First-principles data

Q: What does GW (G0W0@PBE) give for ordered Cs₀.₅K₀.₅Br (P-3m1) (under biaxial strain of +0.75% in the (0001) plane)?
A: The calculated electronic band gap is 6.7 eV.